Simulation summary

At the r²SCAN level, Ni12SnSb3 [P4/mmm, tetragonal] shows a volume of 12.6 Å³/atom.

At the r²SCAN level, RhPt4Cu5 [P-1, triclinic] shows a volume of 13.4 Å³/atom.